orthorhombic Sb7As in Fmm2 was studied in revTPSS (remark: doubtful: it includes the strain energy of another functional's geometry), where its mixing enthalpy (reference states: Sb and As, both in space group Imma) equals 7.505 meV atom⁻¹.